Q: What does PBE0-D3(BJ)//ωB97X-D3(BJ) give for the gas-phase silylation reaction TiI₄ + Si₂H₆ → Ti(SiH₃)I₃ + SiH₃I (remark: not checked against measurements)?
A: The H(TS) − H(separated reactants) at 298 K on the singlet (S = 0) surface is 132.3 kJ/mol.

Q: What does ωB97M-V//ωB97X-D3(BJ) give for the gas-phase reaction Ru(C2H5)Cp(CO) + cyclo[NHSiH2NHSiH2] → RuH(cyclo[NSiH2NHSiH2])(C2H5)Cp(CO) (second reactant: a molecular model of a silazane ring of two Si; surface modeled: silicon nitride) (remark: not checked against measurements; a structure keeps a stray imaginary mode)?
A: The H(TS) − H(separated reactants) at 298 K on the singlet (S = 0) surface is 77.3 kJ/mol.

Task: estimate the PBE0-D3(BJ) result for the gas-phase reaction Co(acac)(cod) + H2 → CoH(cod) + Hacac (acac: acetylacetonato, cod: 1,5-cyclooctadiene) (remark: not checked against measurements; the saddle lies below the separated products; a ground state's spin is unsure; oxidative addition wasn't searched).
Answer: HTS − ΣH(separated reactants) at 298 K, one step 95.6 kJ/mol and entropy of activation at 298 K and 1 bar (elementary step, from separated reactants) -119 J/(mol K)

Task: estimate the CCSD(T)//PBE0-D3(BJ) result for the gas-phase reaction Ti(MeCp)(NMe2)3 → Ti(MeCp)H(NMe2)2 + MeN=CH2 (remark: not checked against measurements).
Answer: Δ‡H at 298 K (one step) 210.6 kJ/mol